DFT results

Formula	Symmetry	Case	Functional	Result
Hf4ZrS8Te2	C2/m	at 1.5 GPa	vdW-DF	N(E) within ~0.4 eV of E_F 0.188 states/eV per atom
InAl5N6	P3m1, No. 156	-2% biaxial strain in the (0001) plane	HSE06@PBE	calculated E_g^dir 2.432 eV
LaPdCuZn	R3m, No. 160	-	PBEsol	ΔH_f -0.46 eV/atom
Zr3MoC4	I4/mmm, No. 139	-	PBEsol	atomic volume 12.0 Å^3/atom